alpha-gallium(III) nitride, interstitial tantalum atom (Ta$_{i}$), total spin moment of 0 μB in the +3 charge state and 1 μB in the +2 charge state | r²SCAN (remark: the same atoms are lower as another defect; such barriers missed their lab check, and real ones can be far lower) | classical capture barrier from the configuration-coordinate curves (hole capture at charge +2): 0.87 eV
hydroxylated α-cristobalite SiO$_{2}$(101) (single silanols, 4.9 OH/nm²), band of the Si-O stretch of OH bonded to Hf and Si (one mode per cell) at the reacting site before the step O-Hf(OMe)3* + H2O → O-Hf(OH)(OMe)2* + MeOH (earlier: Hf(OMe)4 monomer binds at O-H and loses OMe as MeOH), simulation cell of 1.6 nm² | GGA-PBEsol | mean length of the stretching bonds: 1.673 Å
gaseous In2(C8H18As)2(Et)4 in the saturated vapor over solid In2(C8H18As)2(Et)4 (C8H18As has SMILES CC(C)(C)[As-]C(C)(C)C), molecular solid crystallizing in P2/c, primitive cell containing 2 formula units | rev-vdW-DF2 (remark: this method missed its lab check on differences between like compounds; melting and decomposition are ignored; this method overstates metal-organics' vapor pressures, on average over tenfold; this functional's sublimation energies depend on the pseudopotentials) | mole fraction (at the temperature where the vapor pressure is 1 Torr): 0.92
tantalum mononitride [P$\bar{6}$m2, hexagonal], zinc diffusion by exchange with a vacancy, N-site substitutional–vacancy pair, vacancy also on the N site | PBEsol on r2SCAN geometries (remark: not checked against measurements; may not be converged with the cell's size) | solute-vacancy binding energy (positive if they attract): 0.81 eV
MgSe$_{8}$Zn$_{7}$ [F$\bar{4}$3m, cubic], beryllium replacing magnesium (Be$_{Mg}$), ordered alloy, chemical potentials referenced to the elemental phases | r2SCAN with HSE06 band edges (remark: not checked against measurements) | formation energy with Fermi level in mid gap: 1.05 eV | most stable charge with Fermi level in mid gap: 0.00 e
β-Si$_{3}$N$_{4}$(0001) surface terminated with 6.0 NH$_{2}$ and 6.0 NH per nm², band of the scissor of NH2 bonded to Hf (2 modes per cell) at the reacting site after the step N-Hf(NH2)(NMe2)2* + NH3 → N-Hf(NH2)2(NMe2)* + HNMe2 (earlier: Hf(NMe2)4 binds at N-H and loses NMe2 as HNMe2, then NH3 replaces the grafted group's NMe2 with NH2, releasing HNMe2), simulation cell of 1.5 nm² | GGA-PBEsol (remark: not checked against measurements; another conformer than in r2SCAN+rVV10; the product may have lower forms; rough, from few k-points) | infrared intensity (per cell, summed over both in-plane directions): 47 km/mol
gas-phase DEA pathway of CoF(CO)$_{3}$ with CoF(CO)$_{2}$⁻ as the ionic fragment and CO as the neutral fragment | CCSD(T)//ωB97X-D3(BJ) (remark: not checked against measurements; some of this molecule's thresholds have a large triples correction; a ground state's spin is unsure) | thermochemical threshold energy at 0 K: -0.90 eV
IGZO [P2/m, monoclinic], tungsten–vacancy defect pair (W$_{In}$–v$_{Ga}$), cation-ordered structure, In site coordinated by 6 O, average distance 2.19 Å, total magnetic moment 1 μB for q = +1 and 0 μB for q = 0, metastable configuration for q = +1 | DD-r2SCAN (remark: the same atoms are lower as another defect) | transition level above valence band (+1/0): 1.55 eV | transition level below conduction band (+1/0): 2.53 eV
clean (10$\bar{1}$0) surface of AlN, C atom (in C4H10Al; bonded to 3 H and C; C-C 1.55 Å) of reacted AlEt3 (split into C4H10Al (on Al and N) and C2H5 (on Al)), adsorbed at a surface density of 1.08 × 10¹⁴ per cm² | r2SCAN ΔSCF on r2SCAN+rVV10 geometries (remark: its lab check passed, but had no case like this; other products may be lower) | core-level C 1s binding energy (from the vacuum level of the adsorbate-free surface, calibrated to one measured line): 289.97 eV
amorphous mixed oxide of indium, gallium and zinc in the atomic proportions 1:4:1, Ga atom (with a share of the trapped electrons; neighbours O at 1.83, 1.88 and 1.94 Å; nearest metal Zn at 2.40 Å; 1.74 Å from the defect) at an O vacancy (charge 0; the missing O was bonded to 1 Ga and 2 Zn; nearest metals Zn at 1.5 Å, Ga at 1.7 Å, Zn at 1.9 Å, Ga at 3.2 Å and In at 3.6 Å) | LAK on r2SCAN geometries (remark: such values missed their lab check; a learned potential made the glass; includes a lasting rearrangement of the glass) | quadrupole coupling C_Q of ⁷¹Ga: -20.6 MHz | field-gradient asymmetry η: 0.88
SnF4(001), reaction Sn(OCH3)3* + F* + Si(CH3)3(OCH3)(g) → Sn(OCH3)4* + SiF(CH3)3(g) at a top Sn atom (originally bonded to 6 F), 1.65 nm² cell | rev-vdW-DF2//r2SCAN+rVV10 (remark: not checked against measurements; a state may be metastable) | reaction energy of the ligand's uptake: -0.02 eV
HfO$_{2}$/SiO$_{2}$ on strained Si$_{0.75}$Ge$_{0.25}$(001) lattice-matched in plane to Si, Si dangling bond (backed by one Ge, one O and one Si) with added CH3 (charge 0; 0.2 Å into the amorphous SiO2 from the Si0.75Ge0.25/SiO2 interface at the channel's upper face; nearest its centre are C at 0.2 Å, H at 1.1 Å and H at 1.2 Å) in a stack | PBEsol on HSE06 geometries (remark: atoms' shifts narrowly missed their lab check; one small model of the interface; the alloy is an ordered stand-in) | initial-state O 1s binding-energy shift caused by the defect (one atom 3.4 Å from the defect's centre): 0.08 eV | initial-state Si 2p binding-energy shift caused by the defect (one atom 3.5 Å from the defect's centre): 0.03 eV | initial-state Si 2p binding-energy shift caused by the defect (mean over 4 atoms 3.6 Å from the defect's centre): 0.04 eV | initial-state Si 2p binding-energy shift caused by the defect (mean over 2 atoms 3.8 Å from the defect's centre): 0.00 eV | initial-state Si 2p binding-energy shift caused by the defect (one atom 3.9 Å from the defect's centre): 0.01 eV | initial-state O 1s binding-energy shift caused by the defect (one atom 4.0 Å from the defect's centre): 0.03 eV